{"compound": "K2TaBiO6", "space_group": "#225", "method": "GGA-PBEsol", "remark": "doubtful: the cell and its end members may not have kept one structure", "energy of mixing ΔE_mix (reference states: KTaO3 and KBiO3, both in space group Pm-3m) [meV atom⁻¹]": -2.290}